Simulation summary

Within hybrid DFT (HSE06), Br6 Cs2 Mg1 Tl2 (space group No. 12) is found to have a theoretical least direct gap of 4.02 eV, a theoretical band gap with spin-orbit coupling of 3.77 eV and a theoretical least direct gap with spin-orbit coupling of 3.79 eV.
Within hybrid DFT (HSE06), Ag1 Cd1 In1 Se3 (space group No. 8) is found to have a theoretical least direct gap of 0.74 eV, a theoretical band gap with spin-orbit coupling of 0.71 eV and a theoretical least direct gap with spin-orbit coupling of 0.71 eV.
PdTcO5 (space group P1) was studied in hybrid DFT (HSE06), where its theoretical least direct gap equals 2.29 eV.
Within hybrid DFT (HSE06), Br5 Cs2 Cu1 (space group No. 107) is found to have a theoretical least direct gap of 1.13 eV and a theoretical band gap with spin-orbit coupling of 0.83 eV.